Computed values

Ti3LaO6 (P63/mcm) / r2SCAN+U / formation energy -3.18 eV per atom
SnZrMgO4 (P-1) / r2SCAN+rVV10 / formation energy -2.75 eV per atom
GaNi6Co (P4/mmm) / r2SCAN / formation energy -0.14 eV per atom
Zr2TaW2C3 (I4/mmm) / r2SCAN / formation energy -0.66 eV per atom